DFT results

tetragonal Cu3Ni4 in I4/mmm was studied in EAM (force field) (remark: without LO-TO splitting), where its maximum zone-center phonon frequency (no LO-TO splitting) equals 276 cm⁻¹.
hexagonal MoS3 in P63 was studied in PBEsol (remark: doubtful: the gap is so narrow that the bands may be inverted), where its hole effective mass mh* harmonically averaged over directions equals 0.532 mₑ.